(10-11) rhombohedral LaMg2Ni9 surface (R-3m) | r²SCAN | WF: 3.24 eV
(013) orthorhombic Nd2Ni2Al surface (Immm), spin polarization neglected | r²SCAN | WF: 3.22 eV
(0001) rhombohedral VZn3Ga3 surface (R-3m) | r²SCAN | WF: 4.14 eV
(10-12) hexagonal K3Pd8Hg surface (P63/mmc) | r²SCAN | WF: 3.47 eV
Sc5Pt2In4 (Pbam), (210) surface | r²SCAN | WF: 3.87 eV
(11-20) hexagonal MgCu2Be3 surface (P6/mmm) | r²SCAN | WF: 4.39 eV
Co3Ni (P63/mmc), (0001) surface | r²SCAN | WF: 4.93 eV
(11-26) rhombohedral ErAl3Ge3 surface (R-3) | r²SCAN | WF: 3.59 eV
MnGa2 (P-1), (1-10) surface | r²SCAN | WF: 4.17 eV
(001) tetragonal BaMgCu surface (P4/nmm) | r²SCAN | WF: 2.15 eV
(20-21) hexagonal PaTc3B2 surface (P6/mmm) | r²SCAN | WF: 4.00 eV
(01-15) rhombohedral Ni3Pt2Ga10 surface (R-3m), spin polarization neglected | r²SCAN | WF: 4.46 eV
(01-18) rhombohedral Ti2Cu2P3 surface (R-3m) | r²SCAN | WF: 4.51 eV
(11-21) CaCu5-type LaNi5 surface | r²SCAN | WF: 3.73 eV; vs lab value: LaNi5 (phase not stated): work function = 3.47 eV (1200 to 1450 K, thermionic, at maximum emission current, thermionic emission)
(001) tetragonal BaSc3InO2 surface (P4/nmm) | r²SCAN | WF: 2.10 eV
(01-15) rhombohedral Sc2Fe3Co surface (R-3m) | r²SCAN | WF: 3.63 eV